DFT results

* Co21B6Ge2 (Fm-3m, #225): WC density of electronic states g(E) within roughly 0.4 eV on either side of the Fermi level 1.147 states/eV per atom, degree of spin polarisation around E_F -28.69 %, maximum local spin moment 1.439 Bohr magnetons
* Co2Pd5Ni5 (C2/m, #12), neutral Pd on the Ni site (Pd_Ni) (next to 4 Ni and 8 Pd), 36-site supercell: PBEsol density of electronic states g(E) within roughly 0.4 eV on either side of the Fermi level 1.260 states/eV per atom, degree of spin polarisation around E_F -57.12 %, net magnetic moment of the simulation cell (spin only) 26.29 Bohr magnetons, maximum local spin moment 1.934 Bohr magnetons
* PtTa2S2Se4, P substituting for Se (P_Se) (3-fold site) in a sheet, doped with 25% phosphorus: AM05 density of electronic states g(E) within roughly 0.4 eV on either side of the Fermi level 0.386 states/eV per atom
* Fe2Co3Pd3 (P-4m2), neutral Fe-on-Pd antisite (next to 4 Co, 4 Fe and 4 Pd), 32-atom cell: r²SCAN density of electronic states g(E) within roughly 0.4 eV on either side of the Fermi level 0.653 states/eV per atom, degree of spin polarisation around E_F -61.22 %, net magnetic moment of the simulation cell (spin only) 53.41 Bohr magnetons, maximum local spin moment 3.293 Bohr magnetons
* Sc6Al2CO (Fm-3m), Zn substituting for Al, 1 in 8: r2SCAN+D3(BJ)+SOC density of electronic states g(E) within roughly 0.4 eV on either side of the Fermi level 0.418 states/eV per atom
* SrMgAl4 (P6/mmm, #191): r²SCAN density of electronic states g(E) within roughly 0.4 eV on either side of the Fermi level 0.454 states/eV per atom
* Nb3Te2 (I4/mmm, #139), S substituting for Te (S_Te), sublattice concentration 1/10: BEEF-vdW density of electronic states g(E) within roughly 0.4 eV on either side of the Fermi level 0.577 states/eV per atom
* Ti4C3O (Cmmm, #65), neutral missing C atom (V_C) (site 1 of 2), 32-site supercell: HSE06 density of electronic states g(E) within roughly 0.4 eV on either side of the Fermi level 0.268 states/eV per atom
* CaCu4Si3 (P4/mmm, #123), neutral missing Cu atom (V_Cu), 32-site supercell: r2SCAN+D3(BJ) density of electronic states g(E) within roughly 0.4 eV on either side of the Fermi level 0.361 states/eV per atom
* Mg3ZnN (Pm-3m): HSE06 density of electronic states g(E) within roughly 0.4 eV on either side of the Fermi level 0.258 states/eV per atom, shear modulus (VRH average) 50.49 GPa, aggregate Young's modulus Y (VRH) 123.8 GPa, single-crystal elastic constant C11 127.7 GPa, single-crystal elastic constant C12 48.96 GPa, single-crystal elastic constant C44 59.63 GPa
* RuIrNi2Al4 (R-3m), neutral Al-on-Ir antisite, 32-atom cell: OFR2 density of electronic states g(E) within roughly 0.4 eV on either side of the Fermi level 0.459 states/eV per atom
* Ti3Ta2Al2C3 (R-3m, #166), neutral missing Ti atom (V_Ti) (3-fold site), 40-site supercell: r²SCAN density of electronic states g(E) within roughly 0.4 eV on either side of the Fermi level 0.392 states/eV per atom